Calculated properties

## CsKTa2S6 (R3m)
r2SCAN results
formation energy: -1.2 eV atom⁻¹

## ScCoP (Pnma, No. 62)
PBEsol results
volumetric mass density: 5.65 g/cc
N(E_F): 0.81 per eV per atom